DFT results

SnSe2 (space group P-3m1), on the lattice of PtSe2 | PBE+D3(BJ) | average nearest-neighbour interatomic distance: 2.649 Å | average Sn-site bond length (6 nearest neighbors): 2.649 Å
Ruddlesden-Popper Ba$_2$SnO$_4$ (space group I4/mmm), -3.6% (001) biaxial strain, out-of-plane dimension fixed | PBE0@PBE | calculated direct band gap: 5.672 eV